Simulation summary

At the HSE06 on r2SCAN geometries level, a Zn atom (bonded to 4 O; 3.47 Å from the defect) at an O vacancy holding one H (charge -1; as H on metal; the missing O was bonded to 2 Ga and 2 Zn; nearest metals Ga at 1.8 Å, Zn at 2.5 Å, Ga at 2.9 Å, In at 3.3 Å and Zn at 3.5 Å) in underdense amorphous InGaZnO₄ of density 5.24 g/cm³ (remark: such values missed their lab check; a learned potential made the glass; it may ionize in a larger cell; metals trap two of the electrons, and in HSE06 such forms are almost never as stable as charge +1; includes a lasting rearrangement of the glass) shows a ⁶⁷Zn C_Q of -34.3 MHz.